Calculated properties

According to transition-state theory on rev-vdW-DF2//r²SCAN+rVV10, the ligand transfer F* + HfCl4 → Cl* + HfFCl3, which hands Cl to a top Zn atom (originally bonded to 4 F and 1 O) on fluorinated wz-ZnO(10-10), 11.9 F nm⁻² (1.34 nm² slab cell) (remark: r2SCAN+rVV10 missed its lab check on barriers; a higher saddle may lie on the way; the products lie above the transition state; the saddle may be that of another motion; the surface is metastable, as it has a lower form) has a log10 k (k in s⁻¹) at 150 °C, starting from the adsorbed state of 8.2, a log10 k (k in s⁻¹) at 250 °C, starting from the adsorbed state of 9.1 and a log10 k (k in s⁻¹) at 350 °C, starting from the adsorbed state of 9.7.

At the BEEF-vdW on rev-vdW-DF2 geometries level, an ordered monolayer of the amine C12H27N (R-NH2 → RNH2*, R = dodecyl) on clean Ir(111) (packing density 5.24 molecules/nm², 1 per supercell) (remark: not checked against measurements; a thicker slab probably binds a little more strongly) shows an energy of reaction per attached molecule starting from the unfunctionalised substrate and the gas (negative if downhill) of -1.43 eV.

At the DFT-HSE06 level, Li on Ga's site next to Mn on Ga's site in wurtzite GaN [P63mc] (charge -2, spin 2, about Cs symmetry, nucleus: Ga with 4 N at 1.89 to 1.97 Å, 3.13 Å from the atom with the most spin, mean of 2 alike) shows an e²qQ/h for ⁶⁹Ga of -21.5 MHz, a η_Q of 0.22, a spin density integrated over the atom's Voronoi cell of 0.007 electrons, an integrated s spin density inside the atomic PAW sphere of 0.002 electrons, a N_p↑ − N_p↓ in the atom's PAW sphere of 0.003 electrons and an integrated d spin density inside the atomic PAW sphere of 0.001 electrons.

At the RPBE//rev-vdW-DF2 level, the reaction ZrBr4* + AlI2* → AlBrI2* + ZrBr3* on Al-terminated D023-ZrAl3(110) (remark: this method puts whole depositions too far uphill) shows a reaction energy relative to isolated adsorbed species, without coadsorbate interactions of 0.41 eV.

At the RPBE//rev-vdW-DF2 level, the reaction RhF6* → RhF5* + F* on Si-terminated MnP-type RhSi(011) (axes b < a < c) precovered with 10.1 F per nm² (1.58 nm² cell) (remark: the layer has a lower arrangement that the search missed; the saddle has no imaginary mode on a rigid slab; a structure isn't fully relaxed; the surface itself rearranges; the layer rearranges into a higher form than its reference, and a lower one may exist; may include a further rebuilding of the surface) shows a transition-state destabilization relative to the clean surface, both energies referenced to the gas (positive = less stable) of 1.67 eV.

At the HISS level, oxygen interstitial (O_i) in amorphous In-Ga oxide with In:Ga = 1:1 (at a site where it sits at charge 0 as a peroxide ion, one O bonded to In at 2.26, 2.31 and 2.41 Å, the other O to In at 2.16 and 2.30 Å, E_F at the CBM, referenced to ½O2) (remark: a learned potential made the glass; not checked against measurements, and a related check on crystals missed; a single hole may be bound too weakly; one site in one model; a lower form of another sort isn't counted) shows a ΔE_f (charge -1) of 0.16 eV.

According to r²SCAN+rVV10, the reaction Sn(NMe2)4 → Sn(NMe2)3* + NMe2* (dissociative adsorption) on bare α-quartz SiO2(0001), closed by siloxane bridges (in-plane supercell area 1.44 nm²) (remark: another bond may react more easily; may be largely strain) has a r(Sn-O), bond formed, in the product geometry of 2.00 Å and a r(N-Si), bond formed, in the product geometry of 1.70 Å.

According to HSE06 ΔSCF on r²SCAN geometries, Sn on In's site next to interstitial H in zinc-blende InP [F-43m] (charge 0, atom: Sn with 4 P at 2.61 to 3.11 Å, part of the defect) (remark: such values missed their lab check, which had only other elements; one k-point can split like atoms by about 0.3 eV) has a Sn 3d core-level shift with respect to Sn_In in the +1 charge state of -1.27 eV.

At the DFT-PBEsol level, Mg on the Al site at the CSL interface between Al-terminated θ-CuAl2(001) and TiN(001) (Γ = 1/0.72 atoms/nm², 1:4 interface supercell, twisted by 0°, TiN lattice strained 0.3% and 0.3%) (remark: the same calculation in r2SCAN missed its lab check; an idealized interface, with no sites tried inside the TiN) shows a Rice-Wang ΔW_sep per solute, solute retained on the cleaved TiN surface (< 0 embrittling) of 1.77 eV.

According to r²SCAN ΔSCF on r²SCAN+rVV10 geometries, a C atom (bonded to 3 H and Al; one of 2 alike) of intact adsorbed AlMe2(OiPr) on a-Al2O3 with F coverage of 7.2 nm⁻² (0.90 nm⁻² coverage) (remark: its lab check passed, but had no case like this; one small patch, and a learned potential made the glass; the surface is metastable, as it has a lower form; a bond of the surface opens) has a C 1s binding energy (referenced to the vacuum level of the adsorbate-free surface, calibrated to one measured line) of 289.12 eV.

According to r²SCAN + harmonic transition-state theory, a near-interface Si dangling bond with three O back-bonds at SiO2/Si-strained Si0.5Ge0.5(001) (3.6 Å into the amorphous SiO2 from interface 2, total charge 0, reaction: Si• + NH3 → Si-NH2 + H) (remark: one path at one site in one model; the bonds that change differ from those named; an end point may not be fully relaxed; more than one step, with one saddle converged; the products have a lower arrangement; only H's modes are counted; no tunnelling; not checked against measurements) has a reverse H/D kinetic isotope effect at 125 °C of 1.2 and a reverse H/D kinetic isotope effect at 400 °C of 1.3.

According to DFT-r2SCAN, the gallium–oxygen pair, where gallium replaces silicon and oxygen is displaced from the center of a vacant nickel site, in orthorhombic NiSi (nickel monosilicide) [Pnma] (MnP-type, 96-site supercell, pair separation 3.63 Å, lattice-site separation 4.09 Å, no common host neighbors, O coordinated by 3 Si) has a shortest O-Si interatomic distance of 1.74 Å and an off-center displacement of O of 1.13 Å.

At the rev-vdW-DF2 level, Hf(HBr)N* on Hf/N-terminated HfN(100) shows a nearest-neighbour Hf_ads–N_surf distance of 2.13 Å, a minimum Hf(ads)-Hf(surf) bond distance of 2.99 Å, a nearest-neighbour N_ads–Hf_surf distance of 2.00 Å, a r(Hf–Br) within the adsorbate of 2.74 Å, a r(Br–H) within the adsorbate of 1.57 Å and a r(Hf–N) within the adsorbate of 1.88 Å.

According to B3LYP-D4/C-PCM, the second transition state in the aqueous oxidation of the Si-H bond of SiH2(NH2)-H (a cluster model of hydrogen-rich nitride or polysilazane) by HO2⁻ (3 further explicit waters, etchant at 1 mol/L, multistep oxidation; at this point: H transfer) has a length of the Si–H bond to the leaving group of 1.492 Å and an imaginary frequency (absolute value) of 994 cm⁻¹.

According to rev-vdW-DF2, the band of the symmetric Si-C stretch of CH3 bonded to Si (one mode per cell) at the reacting site after the step O-H* + SiMe3(NMe2) → O-SiMe3* + HNMe2 on AlN(10-10) fully covered with Al–OH and N–H groups (one adsorbate per top-layer Al or N) (0.9 nm² per periodic cell) (remark: not checked against measurements; the product may have lower forms) has an IR intensity per cell with the field normal to the surface of 0.2 km/mol.

According to rev-vdW-DF2//r²SCAN+rVV10, the etch reaction SnF4(s) + DME(g) → SnF4(DME)(g) (DME = 1,2-dimethoxyethane) of solid SnF4 [I4/mmm] (remark: only r2SCAN+rVV10 has a lab check's verdict) has a net reaction energy per atom removed of 0.11 eV.

According to RPBE//rev-vdW-DF2, the reaction Rh(C2H4)2(Cp)* → Rh(C2H4)2* + (Cp)* on Rh(211) precovered with 7.3 CO per nm² (slab cell with a surface area of 1.78 nm²) (remark: an adsorbate's ring lies on the surface, and has nearly left its metal; an adsorbed state may be short-lived; only an estimate, as no saddle converged; the reactant is unbound in this method, so this means little) has an energy barrier for the surface reaction from the adsorbed initial state of 0.04 eV.

At the LAK on r²SCAN geometries level, bulk BP (F-43m) in which Ge substitutes for 6.25% of the B (N_Ge = 2.7×10²¹ cm⁻³) (periodically repeated neutral dopants, lattice constants fixed at the undoped r2SCAN values, no SOC) (remark: the same calculation in HSE06 missed its lab check) shows a calculated change in the gap between the host-like VBM and CBM on doping of -0.201 eV.

At the DFT-r2SCAN level, a Si dangling bond (three O back bonds) near the SiO2/Si(001) interface (model 2) (2.6 Å into the amorphous SiO2 from interface 1, total charge 0, reaction: Si• + H2O → Si-OH + H) (remark: one path at one site in one model; the bonds that change differ from those named; not checked against measurements) shows an apparent activation energy relative to the separated neutral dangling bond and gas-phase H2O of 0.16 eV.

At the DFT-r2SCAN level, an O atom (bonded to 1 Ga and 2 Zn; 3.21 Å from the defect) at interstitial H (charge -1; as H on metal; nearest metals Ga at 1.6 Å, Zn at 1.7 Å, Zn at 2.7 Å, Ga at 2.7 Å and Ga at 3.2 Å) in Ga-Zn-O in the amorphous phase (Ga:Zn at. ratio 1:1) (remark: such values missed their lab check; a learned potential made the glass; usually not the lowest form at this charge; includes a lasting rearrangement of the glass) shows a C_Q(¹⁷O) of 5.59 MHz and an asymmetry parameter η of the electric field gradient tensor of 0.49.

According to G0W0@ωB97X-D3(BJ)//ωB97X-D3(BJ), gaseous SiCl2(AsH3) (name: (arsine)dichlorosilicon) (remark: not checked against measurements) has a binding energy of occupied level 10 counted down from the HOMO, degenerate levels counted once of 22.1 eV, a binding energy of occupied level 11 counted down from the HOMO, degenerate levels counted once of 24.3 eV and a binding energy of occupied level 12 counted down from the HOMO, degenerate levels counted once of 25.0 eV.

According to r²SCAN+rVV10, the etch step SF6(g) → 2 F (each on 2 Ru) + SF4 (on 1 Ru), where the SF4 is held only through its F, with no bond from its S to the surface (SF6 breaking its S-F bond) on clean Ru(10-10) (0.92 nm² slab cell) (remark: r2SCAN+rVV10's magnetism here may be an artefact) has a Bader charge on the reacting S atom in the transition state of 3.54 e and a Bader charge on the reacting F atom in the transition state of -0.61 e.

At the r²SCAN+rVV10 level, a surface Si atom (bonded to 3 Si, and to Mo of the adsorbate; 0.2 Å below the adsorbate-free surface's top heavy atom; one of 2 alike) beside reacted MoCl5 (split into Cl3Mo (on Si) and 2 × Cl (on Si)) on p(2×2) asymmetric-dimer reconstruction of clean Si(100) (0.85 nm⁻² coverage) (remark: other products may be lower) shows a smallest bond length d(Si–Si) of 2.34 Å, a Si-Si bond length (max) of 2.39 Å and an interatomic distance of the Si-Mo bond (substrate to adsorbate) of 2.67 Å.

At the DFT-r2SCAN level, Cl diffusion along the Cu(111)/O-terminated α-quartz SiO2(0001) coincidence interface (4:1 coincidence cell, rotation angle 0°, SiO2 strained by 2.8% and 2.8%) (remark: this method missed its lab check; an idealized interface; may depend on the cell's width) shows an activation energy in the easiest direction minus the bulk value of 0.30 eV and a lowest grain-boundary diffusion activation energy relative to bulk, including the segregation energy of -2.08 eV.

At the HSE06 on r²SCAN+rVV10 geometries level, polar o-ZrO2 co-doped on the cation sublattice with Al (6.25%) and Ta (6.25%) ((001) film, -2% biaxial strain, one Zr28Al2Ta2O64 SQS, lowest-barrier unconstrained switching path found, 32 f.u.) (remark: not checked against measurements) shows a barrier height for polarization switching of 24.3 meV per formula unit.

At the r²SCAN+rVV10 on r²SCAN geometries level, an Mo atom inserted into amorphous Ta3N5 (charge q = +6, E_F − E_VBM = E_g/2, mean of the per-cell minimum-energy sites) (remark: not checked against measurements; a learned potential made the glass) shows a solution energy referenced to bulk Mo of -2.89 eV and a dissolution energy with respect to a free Mo atom of -8.87 eV.

At the DFT-r2SCAN level, Li on Al's site in Ti2AlN [P63/mmc] shows a magnetic moment on the Li atom of 0 μ_B, a V_rel of 2.7 Å^3, a shortest Li-Ti interatomic distance of 2.85 Å and a shortest Li-Al interatomic distance of 2.93 Å.

According to r²SCAN on HSE06 geometries, C on O's site next to Ta on Hf's site in HfZrO4 [Pc] (polar orthorhombic phase, Hf and Zr in alternate (001) planes, charge 0, spin 1/2, on the O site with 2 Hf and 1 Zr at a mean 2.11 Å, about C1 symmetry, nucleus: O with 1 Hf at 2.13 Å, 2 Zr at 2.15 to 2.28 Å and 1 Ta at 2.21 Å, 2.73 Å from the atom with the most spin) (remark: this charge is never the stable one) has a nuclear quadrupole coupling constant of ¹⁷O of -2.20 MHz and a spin density integrated over the atom's Voronoi cell of 0.045 electrons.

At the DFT-r2SCAN level, a Zn atom (bonded to 4 O; 2.47 Å from the defect) at interstitial H (charge -1; as a hydroxyl; nearest metals Zn at 2.5 Å, Zn at 2.5 Å, Zn at 2.8 Å, Zn at 2.9 Å and Ga at 3.0 Å) in amorphous Ga-Zn oxide (Ga:Zn = 1:5) (remark: not checked against measurements; a learned potential made the glass; metals trap two of the electrons, and in HSE06 such forms are almost never as stable as charge +1; includes a lasting rearrangement of the glass; without the cell's charged background, about 0.2 eV higher per unit of positive charge; with the core hole its sign may differ) shows an initial-state zinc 1s core-electron binding energy minus its mean value in the film without defects of 0.43 eV and a defect-induced initial-state shift in the Zn 1s binding energy of the same atom of 0.46 eV.

At the r²SCAN+rVV10 level, the reaction Sc* + 3 F* + 2 SiBr4(g) → Sc vacancy + ScFBr2(g) + 2 SiFBr3(g) at a top Sc atom (originally bonded to 6 F) on sixfold-coordinated site on ScF3(100) (1.62 nm² slab cell) (remark: this method missed its lab check on which materials etch; includes a rearrangement of the surface; the vacancy's form may be peculiar to r2SCAN+rVV10) shows a net reaction energy per atom removed of 3.64 eV.

At the PBEsol on HSE06 geometries level, a H interstitial in α-germanium (at the measured lattice, charge 0, spin 1/2, about D3d symmetry, nucleus: Ge with 4 Ge at 2.45 Å, 4.02 Å from the atom with the most spin, mean of 12 alike) (remark: this charge is never the stable one; probably depends on the cell's size) shows a spin density integrated over the atom's Voronoi cell of 0.004 electrons.

At the HISS level, C_Si near the 4H-SiC(0001)/Al2O3 interface (1.0 Å into the 4H-SiC from interface 1, the Si face, (0001), of 4H-SiC against Al2O3, at a site bonded to 3 C + 1 O, Fermi level at the VBM of 4H-SiC, against graphite and Si) (remark: one site in one model; includes a wider rearrangement of the stack; not converged with the cell's size; an unsure charge correction; not checked against measurements) shows a ΔE_f, charge state -2 of 10.36 eV.